DFT results

| Formula | Functional | Remark | Energy barrier measured from the isolated adsorbed reactants [eV] |
|---|---|---|---|
| reaction MoH2(EtCp)2* + O* → MoH2(cyclo[C(CH2CH2)CHCHCHCH])(EtCp)* + OH* on Mo(110) | r2SCAN+rVV10//rev-vdW-DF2 | the same calculation in rev-vdW-DF2 missed its lab check | 2.36 |
| the reaction HCl* + O* → OH* + Cl* on Ru(0001) | rev-vdW-DF2 | this method missed its lab check; a lower minimum lies just before the saddle; the top lies below the separated reactants or products | -0.10 |
| NH₃* + O* → NH₂* + OH* step on the (111) surface of Rh | optB88-vdW//rev-vdW-DF2 | the same calculation in rev-vdW-DF2 missed its lab check; a lower minimum lies just before the saddle | 1.03 |